Calculated properties

According to PBEsol, Sc<sub>4</sub>Sb<sub>3</sub>S (Cmmm) has a formation enthalpy of -1.19 eV per atom.
According to r2SCAN, YAgSb<sub>2</sub>(112) surface (P4/nmm) has a surface energy σ of 0.72 J m⁻².
According to LDA, Zr5N6 (C2/m) has a formation enthalpy of -1.97 eV per atom.
At the r2SCAN+D4 level, Bi<sub>4</sub>SeS<sub>2</sub> (R-3m) shows a ρ<sub>calc</sub> of 7.89 g/cm^3, an energy relative to competing phases of 42 meV per atom and a N(E<sub>F</sub>) of 0.11 per eV per atom.